crystal & space group & case & method & remark & result \\
\hline
gaseous Pd(OH)2⁻ & - & doublet, anion of: dihydroxopalladium & ωB97X-D3(BJ) & - & net Hirshfeld charge on the Pd atom 0.14 e; sum of the O and H Hirshfeld charges in each hydroxo ligand -0.57 e; Hirshfeld spin population on the Pd atom 0.79; Hirshfeld spin population on each OH ligand 0.10 \\
β-Ga$_{2}$O$_{3}$ & C2/m, #12 & N$_{\mathrm{O}}$-N$_{\mathrm{O}}$ complex, charge +1, spin 1/2, on the O site with 3 Ga at a mean 1.87 Å and the O site with 3 Ga at a mean 1.87 Å, about C2h symmetry, nucleus: O with 4 Ga at 1.87 to 2.08 Å, 2.7 Å from the atom with the most spin, mean of 4 alike & HSE06 & this charge is never the stable one & isotropic hyperfine parameter a for ¹⁷O 2.03 MHz; ¹⁷O anisotropic hfi parameter (A∥ − a)/2 -3.79 MHz; electric quadrupole interaction constant eQV_zz/h of O-17 -2.35 MHz; asymmetry parameter of the electric-field-gradient (EFG) tensor 0.37; spin density integrated over the atom's Voronoi cell 0.019 electrons; p contribution to the site's PAW-sphere spin magnetisation 0.016 electrons \\
Si–O bond cleavage in Si(OH)$_{3}$-OSiH$_{3}$ (a cluster model of SiO$_{2}$) by aqueous NH$_{2}$OH attacking through its O atom & - & 1 M etchant, 3 more waters treated explicitly, associative channel & ωB97M-V/C-PCM//B3LYP-D4 & this method missed its lab check; the change with temperature is unreliable & log10 k (Eyring, per bond, k in s⁻¹, 80 °C, 1 M etchant) -2.0 \\
a-HfO$_{2}$ (6.7 OH/nm²) & - & MoCl5 adsorbed on a full inhibitor layer of butylphosphonic acid (bound by BuPO3H2 + OH* → PC4H10O3* + H2O; 3.3 per nm²), less one molecule per cell,, lateral cell area: 1.19 nm² & transition-state theory on rev-vdW-DF2//r2SCAN+rVV10 & not checked against measurements; one patch of a glass that a learned potential made; with estimated vibrations & activation energy for molecular desorption from the Arrhenius equation at 400 °C 1.12 eV; common logarithm of k$_{des}$ in s⁻¹ for the molecularly adsorbed species leaving intact at 250 °C 8.2; common logarithm of k$_{des}$ in s⁻¹ for the molecularly adsorbed species leaving intact at 400 °C 10.6; common logarithm of k$_{des}$ in s⁻¹ for the molecularly adsorbed species leaving intact at 550 °C 12.2 \\
clean Cu(111) surface & - & Hf(NO3)4 adsorbed on a full inhibitor layer of acetylacetone (enol) (bound by Hacac → C5H7O2* + ½ H2; 2.7 per nm²), less one molecule per cell,, lateral cell area: 1.48 nm² & transition-state theory on rev-vdW-DF2//r2SCAN+rVV10 & not checked against measurements; with estimated vibrations & activation energy for molecular desorption from the Arrhenius equation at 250 °C 1.35 eV; common logarithm of k$_{des}$ in s⁻¹ for the molecularly adsorbed species leaving intact at 150 °C 1.7; common logarithm of k$_{des}$ in s⁻¹ for the molecularly adsorbed species leaving intact at 250 °C 4.8; common logarithm of k$_{des}$ in s⁻¹ for the molecularly adsorbed species leaving intact at 350 °C 6.9 \\
otherwise unpassivated Si(001)-(2×1) & - & reaction CH3* + H* → CH4(g) (recombinative desorption) at neighbouring atoms of two dimers in one row (Si-CH3 and Ge-H), 2.36 nm² slab cell & r2SCAN+rVV10 & not checked against measurements & net reaction energy to the desorbed, separated products 1.32 eV; ΔE(ads. products), pre-desorption reaction energy 1.15 eV; E$_{des}$ (product) 0.16 eV \\
MnP-type PtSi(010) with one adsorbed C atom per cell & - & 134 Å² surface cell & LAK + Boltzmann transport & the same calculation in r2SCAN missed its lab check on pure metals & diffusivity of surface scattering, 1 - p (0 if perfectly specular) 0.749; resistivity size-effect coefficient per surface, Δρ × t, thick-film limit, average over current directions 21.47 μΩ cm nm; excess resistivity × film thickness per surface, thick-film limit, for current flow along [100] 22.91 μΩ cm nm; excess resistivity × film thickness per surface, thick-film limit, for current flow along [001] 20.04 μΩ cm nm; cross section for diffuse scattering per defect 57.5 Å²; Δ(ρt) relative to the clean surface, per defect per nm² 16.48 μΩ cm nm \\
substrate-free Hf$_{0.5}$Zr$_{0.5}$O$_{2}$ film 8 cation layers thick, cut parallel to the (-101) plane of the monoclinic P21/c crystal & - & cations ordered in alternating Hf and Zr planes, 3 NH$_{3}$ per surface, in-plane cell area 35 Å² & r2SCAN+rVV10 & not checked against measurements; some molecules are loosely bound and turn easily; sensitive to the arrangement of H & vacuum-level difference ΔE$_{vac}$ between the two sides (absolute value) 0.00 eV; change in ionization potential relative to the bare film (from the bulk VBM, averaged over both surfaces) -1.84 eV \\
cyclo[C(CH2CH3)CH2CH2CH2CH] adsorbed on Co(0001) & - & - & r2SCAN+rVV10//rev-vdW-DF2 & the same calculation in rev-vdW-DF2 missed its lab check & chemisorption or physisorption energy (negative if bound) -1.32 eV; E$_{form}$ using CH$_{4}$ gas and H$_{2}$ gas as references 5.34 eV \\
gas-phase electron-impact dissociative ionization Ca(O$_{2}$CH) + e⁻ → O$_{2}$CH⁺ (rearranged) + Ca + 2e⁻ & - & - & r2SCAN-D4//ωB97X-D3(BJ) & not checked against measurements & 0 K thermochemical threshold energy 12.62 eV \\
clean TiN(100) surface & - & O atom (in CH3O2S; bonded to S, and to Ti of the surface; one of 2 alike) of reacted MeSO3H (split into CH3O2S (on Ti) and OH (on Ti)), adsorbed at an areal density of 0.86/nm² & r2SCAN ΔSCF on r2SCAN+rVV10 geometries & its lab check passed, but had no case like this; other products may be lower & O 1s core-level binding energy (CLBE, Fermi-level reference, aligned to one measured peak) 532.21 eV \\
β-Si$_{3}$N$_{4}$ & P6$_{3}$/m, #176 & point defect C$_{\mathrm{Si}}$, charge -1, spin 1/2, about C1 symmetry, nucleus: Si with 4 N at 1.73 to 1.75 Å, 2.71 Å from the atom with the most spin & HSE06 & this charge is never the stable one; the isotropic part lacks core polarization & ²⁹Si a$_{iso}$ -23.5 MHz; ²⁹Si dipolar hyperfine coupling T (A∥ = a$_{iso}$ + 2T) -2.35 MHz \\